r2SCAN meta-GGA run on Y6PtCu5 (Cmmm) finished: CIELAB lightness L* = 70, CIELAB a* = 2, CIELAB b* (+ yellow, − blue) = 11, C* (CIELAB color) = 11
r2SCAN meta-GGA run on tetragonal NbVAl2 (I4/mmm) finished: CIELAB lightness L* = 77, CIELAB a* = 3, CIELAB b* (+ yellow, − blue) = 1, C* (CIELAB color) = 3